formula	symmetry	system	method	remark	result
AsLa2Te	#160	-	DFT-r2SCAN	-	density of states within about 0.4 eV of the Fermi level 0.509 states/eV per atom
Mn2AgAl3	P4/mmm	-	mBEEF	-	density of states within about 0.4 eV of the Fermi level 0.423 states/eV per atom; spin polarisation near the Fermi level -12.31 %; largest spin moment on one atom 2.878 μB
D019 Fe3Ge	P63/mmc	Ni substituting for Fe, 5.56% Ni	MS0	-	density of states within about 0.4 eV of the Fermi level 0.577 states/eV per atom; spin polarisation near the Fermi level -11.76 %; net spin moment of the cell 40.55 μB; largest spin moment on one atom 2.521 μB
ordered Sn0.25Ge0.75	#156	Sn_Ge (q = 0) (site 5 of 6), 32-atom cell	DFT-PBEsol	-	density of states within about 0.4 eV of the Fermi level 0.173 states/eV per atom
GeIrTi	#62	Ti_Ge (q = 0), 24-atom cell	DFT-r2SCAN	-	density of states within about 0.4 eV of the Fermi level 0.616 states/eV per atom
BiCa4OPt	#107	N_O, 1 in 5	DFT-PBEsol	-	density of states within about 0.4 eV of the Fermi level 0.320 states/eV per atom
ordered PdNiGe0.5Si0.5	#99	Au_Ni, 1 in 8	DFT-PBEsol	-	density of states within about 0.4 eV of the Fermi level 0.308 states/eV per atom
ordered Zr0.4Ti0.6C	#166	V_C (q = 0) (site 3 of 3), 40-atom cell	DFT-HSE06	-	density of states within about 0.4 eV of the Fermi level 0.144 states/eV per atom
HfNi4Al3	R-3m	Ge substituting for Al (8-fold site), 1 in 12	DFT (LDA)	-	density of states within about 0.4 eV of the Fermi level 0.549 states/eV per atom
Nb3Au	Pm-3n	W substituting for Nb, 1 in 24	DFT-r2SCAN	-	density of states within about 0.4 eV of the Fermi level 1.135 states/eV per atom
CoGaHfIr	#216	-	DFT-r2SCAN	-	density of states within about 0.4 eV of the Fermi level 0.261 states/eV per atom; spin polarisation near the Fermi level 84.40 %; largest spin moment on one atom 1.246 μB
HfS2Se2Ta	#156	Cl_S (next to 3 Hf), 1 in 8	r2SCAN-L	-	density of states within about 0.4 eV of the Fermi level 0.426 states/eV per atom
N7Nb4Ta3	#38	Hf_Nb (site 4 of 4), 25% Hf	rev-vdW-DF2	-	density of states within about 0.4 eV of the Fermi level 0.250 states/eV per atom
CuO	#131	Ge_Cu, 1 in 16	DFT-r2SCAN	-	density of states within about 0.4 eV of the Fermi level 0.577 states/eV per atom
IrSn	#164	-	DFT-PBEsol	-	density of states within about 0.4 eV of the Fermi level 0.440 states/eV per atom
Al2CoCuNi	#156	Au_Cu, 1 in 6	DFT (LDA)	-	density of states within about 0.4 eV of the Fermi level 0.600 states/eV per atom
Fe3Ni11PdPt	#25	-	DFT-PBEsol	-	density of states within about 0.4 eV of the Fermi level 1.037 states/eV per atom; spin polarisation near the Fermi level -54.15 %; largest spin moment on one atom 2.946 μB
MgZnGaAl2	I4mm	In substituting for Mg, 1 in 5	mBEEF	-	density of states within about 0.4 eV of the Fermi level 0.225 states/eV per atom
CdPb3Se3Te	#99	-	DFT-PBEsol	-	density of states within about 0.4 eV of the Fermi level 0.109 states/eV per atom
Au7Pt	#225	-	HSE12s	-	density of states within about 0.4 eV of the Fermi level 0.207 states/eV per atom
2H-Se2Ta	-	Te_Ta, 1 in 8	optB88-vdW	doubtful: the cells may differ in a second way, such as a distortion that only some of them made, so their differences needn't come from the stated change	density of states within about 0.4 eV of the Fermi level 0.564 states/eV per atom
NbVInC	P-3m1	Ta substituting for Nb, 1 in 8	r2SCAN+rVV10	-	density of states within about 0.4 eV of the Fermi level 0.548 states/eV per atom
AlIn2Sc3	#123	V_Al (q = 0), 24-atom cell	LAK	-	density of states within about 0.4 eV of the Fermi level 0.748 states/eV per atom
Fe6Co4PdNi	P4mm	Mn substituting for Co (next to 5 Co and 8 Fe), 25% Mn	DFT-r2SCAN	-	density of states within about 0.4 eV of the Fermi level 0.697 states/eV per atom; spin polarisation near the Fermi level -35.58 %; net spin moment of the cell 26.43 μB; largest spin moment on one atom 3.075 μB
GeNi5Pt3Si3	#6	V_Pt (q = 0) (10-fold site), 24-atom cell	DFT-HSE06	-	density of states within about 0.4 eV of the Fermi level 0.173 states/eV per atom
Sn2SiGe2	Cm	P substituting for Ge (next to 1 Ge, 1 Si and 2 Sn), 6.25% P	r2SCAN+rVV10	-	density of states within about 0.4 eV of the Fermi level 0.162 states/eV per atom
ordered In0.5Al2.5N2P	#8	V_Al (q = 0) (site 1 of 5), 36-atom cell	DFT-r2SCAN	doubtful	density of states within about 0.4 eV of the Fermi level 0.064 states/eV per atom
YAgAl	P-62m	-	DFT-r2SCAN	-	density of states within about 0.4 eV of the Fermi level 0.540 states/eV per atom
Ir5Al	Cmmm	Pt substituting for Ir (site 1 of 3), 1 in 30	DFT-HSE06	-	density of states within about 0.4 eV of the Fermi level 0.614 states/eV per atom
GaIrRhZn	#216	-	PBEsol+SOC	-	density of states within about 0.4 eV of the Fermi level 0.309 states/eV per atom
La5SnGe2	Fmmm	neutral O interstitial, 32-atom cell	DFT-HSE06	-	density of states within about 0.4 eV of the Fermi level 0.753 states/eV per atom
ordered Hf0.5Ti0.5Ni2	#216	Hf_Ti (q = 0), 24-atom cell	DFT-PBEsol	-	density of states within about 0.4 eV of the Fermi level 1.028 states/eV per atom